crystal & symmetry & case & functional & remark & result & experimental value \\
\hline
AuCu$_2$Al & #216 & - & LDA & - & near-Fermi-level density of states (DOS, window half-width ≈ 0.2 eV) 0.261 states/eV per atom; ⟨v$_F$⟩ 12.34 10⁵ m/s & - \\
Pt$_3$Cu$_4$ & #160 & under 1.5 GPa pressure & LDA & - & near-Fermi-level density of states (DOS, window half-width ≈ 0.2 eV) 0.502 states/eV per atom & - \\
HfSnSSe$_3$ & - & 2D sheet, lattice fixed to that of TiSnSSe$_3$ & PBEsol & - & near-Fermi-level density of states (DOS, window half-width ≈ 0.2 eV) 0.180 states/eV per atom & - \\
CoAgCuAl & #47 & - & PBEsol & - & near-Fermi-level density of states (DOS, window half-width ≈ 0.2 eV) 0.534 states/eV per atom; ⟨v$_F$⟩ 3.115 10⁵ m/s & - \\
ordered Ta$_{0.3}$Nb$_{0.7}$ & #12 & - & TASK & - & near-Fermi-level density of states (DOS, window half-width ≈ 0.2 eV) 1.276 states/eV per atom & - \\
Fe$_3$In & #223 & - & PBEsol & - & near-Fermi-level density of states (DOS, window half-width ≈ 0.2 eV) 0.570 states/eV per atom; spin polarization near E$_F$ -24.85 %; maximum spin magnetic moment on a single atom 2.403 Bohr magnetons & - \\
Ni$_6$ZnPb & #187 & - & AM05 & - & near-Fermi-level density of states (DOS, window half-width ≈ 0.2 eV) 1.172 states/eV per atom; spin polarization near E$_F$ -36.74 %; maximum spin magnetic moment on a single atom 0.179 Bohr magnetons & - \\
Ti$_2$NbMo$_3$ & #166 & - & mBEEF & - & near-Fermi-level density of states (DOS, window half-width ≈ 0.2 eV) 0.650 states/eV per atom & - \\
Sc$_2$TaC$_2$ & #15 & (001) in-plane biaxial strain of -2% & r²SCAN-L & - & near-Fermi-level density of states (DOS, window half-width ≈ 0.2 eV) 0.357 states/eV per atom & - \\
Nb3MoRu2 & P4/mmm & +1.5% uniaxial strain along [001], other dimensions held & MS0 & doubtful: the k-mesh, or the interpolation on it, may be too coarse & near-Fermi-level density of states (DOS, window half-width ≈ 0.2 eV) 0.704 states/eV per atom & - \\
Pd$_2$NiSi$_2$ & #156 & - & r²SCAN & - & near-Fermi-level density of states (DOS, window half-width ≈ 0.2 eV) 0.608 states/eV per atom & - \\
Sc2HfAs3 & I4/mmm & - & r²SCAN & - & near-Fermi-level density of states (DOS, window half-width ≈ 0.2 eV) 0.262 states/eV per atom & - \\
MnCoZn$_2$ & #139 & under 3 GPa pressure & LDA & - & near-Fermi-level density of states (DOS, window half-width ≈ 0.2 eV) 0.568 states/eV per atom; ⟨v$_F$⟩ 4.243 10⁵ m/s; spin polarization near E$_F$ -31.67 %; maximum spin magnetic moment on a single atom 3.081 Bohr magnetons & - \\
IrCu$_7$ & #123 & [100]–[001] shear strain: +3.6% & r²SCAN & - & near-Fermi-level density of states (DOS, window half-width ≈ 0.2 eV) 0.418 states/eV per atom; E$_{strained}$ − E$_{unstrained}$ 4.791 meV per atom; shear stress τ 3.534 GPa & - \\
Mn2N & Pnnm & - & WC & - & near-Fermi-level density of states (DOS, window half-width ≈ 0.2 eV) 0.654 states/eV per atom; spin polarization near E$_F$ -14.53 %; maximum spin magnetic moment on a single atom 2.198 Bohr magnetons & Mn2N (orthorhombic, Pbcn): ordered moment 1.6 μB (for Mn, 120 K) \\
LaPtGeN & #129 & - & PBEsol & - & near-Fermi-level density of states (DOS, window half-width ≈ 0.2 eV) 0.350 states/eV per atom & - \\
HfW$_2$TaC$_4$ & #12 & lattice fixed to that of TiW$_2$TaC$_4$ & SOGGA & - & near-Fermi-level density of states (DOS, window half-width ≈ 0.2 eV) 0.253 states/eV per atom & - \\
Sr3Al2Cd4 & C2/m & on the lattice of Sr3Al2Sn4 & BEEF-vdW & - & near-Fermi-level density of states (DOS, window half-width ≈ 0.2 eV) 0.524 states/eV per atom & - \\
Sr2FeZnO6 & Fm-3m & - & WC & - & near-Fermi-level density of states (DOS, window half-width ≈ 0.2 eV) 0.416 states/eV per atom; spin polarization near E$_F$ -85.81 %; maximum spin magnetic moment on a single atom 2.346 Bohr magnetons & - \\
Cu$_7$Ag$_2$ & #162 & [0001]–[1-100] shear strain: +3% & r²SCAN+SOC & doubtful & near-Fermi-level density of states (DOS, window half-width ≈ 0.2 eV) 0.254 states/eV per atom & - \\
Fe$_7$Ge & #139 & - & r²SCAN & - & near-Fermi-level density of states (DOS, window half-width ≈ 0.2 eV) 0.566 states/eV per atom; spin polarization near E$_F$ -41.05 %; maximum spin magnetic moment on a single atom 2.906 Bohr magnetons & - \\
Pd$_6$AgAl$_2$ & #69 & - & vdW-DF2 & - & near-Fermi-level density of states (DOS, window half-width ≈ 0.2 eV) 0.327 states/eV per atom & - \\
YGeSi & #63 & - & WC & - & near-Fermi-level density of states (DOS, window half-width ≈ 0.2 eV) 0.425 states/eV per atom & - \\
Y$_3$Ni$_2$Ag$_3$ & #189 & (0001) in-plane biaxial strain of -2% & PBEsol & doubtful: the average over energy may be far from the value at the Fermi level itself, and can even change the other way & near-Fermi-level density of states (DOS, window half-width ≈ 0.2 eV) 0.696 states/eV per atom & - \\
Co2PdFe4 & I4mm & +0.8% biaxial strain in the (110) plane & PBEsol & - & near-Fermi-level density of states (DOS, window half-width ≈ 0.2 eV) 0.724 states/eV per atom; spin polarization near E$_F$ -32.98 %; maximum spin magnetic moment on a single atom 2.804 Bohr magnetons; E$_{strained}$ − E$_{unstrained}$ 1.531 meV per atom; average in-plane stress (tensile positive) 2.685 GPa & - \\
Mo$_3$NbCN$_3$ & #38 & - & TM & - & near-Fermi-level density of states (DOS, window half-width ≈ 0.2 eV) 0.376 states/eV per atom & - \\
Pt7AuSn & Imm2 & - & r²SCAN & - & near-Fermi-level density of states (DOS, window half-width ≈ 0.2 eV) 0.864 states/eV per atom & - \\
MoWFe2As4 & Pm & - & vdW-DF2 & - & near-Fermi-level density of states (DOS, window half-width ≈ 0.2 eV) 0.627 states/eV per atom; spin polarization near E$_F$ -42.72 %; maximum spin magnetic moment on a single atom 1.873 Bohr magnetons & - \\
Ca$_3$ZnO & #221 & (110) in-plane biaxial strain of -2% & PBEsol & - & near-Fermi-level density of states (DOS, window half-width ≈ 0.2 eV) 0.694 states/eV per atom; E$_{strained}$ − E$_{unstrained}$ 6.007 meV per atom; average in-plane stress (tensile positive) -2.264 GPa & - \\
Hf4AlCN4 & I4mm & - & PBEsol & - & near-Fermi-level density of states (DOS, window half-width ≈ 0.2 eV) 0.214 states/eV per atom & - \\
Rh$_7$Li & #225 & - & r²SCAN+D3(BJ)-ATM+SOC & - & near-Fermi-level density of states (DOS, window half-width ≈ 0.2 eV) 1.080 states/eV per atom & - \\
A15 Nb$_3$Al & #223 & - & HSE06 & - & near-Fermi-level density of states (DOS, window half-width ≈ 0.2 eV) 1.244 states/eV per atom & - \\